Calculated properties

Formula	System	Functional	Remark	Polar displacement of the metals along the metal-oxygen chain axis [Å]
an NbOI2-type monolayer of NbOFCl (F above, Cl below)	relaxed from a polar start	DFT-LDA	the same calculation in r2SCAN+rVV10 missed its lab check; it has no polar well	0.001